Simulation summary

| crystal | space group | system | theory | remark | highest optical phonon frequency at Γ [1/cm] |
|---|---|---|---|---|---|
| MgRh5 | R32 | +1.2% biaxial strain in the (0001) plane | PET-OMat-S (machine-learned potential) | without LO-TO splitting | 304 |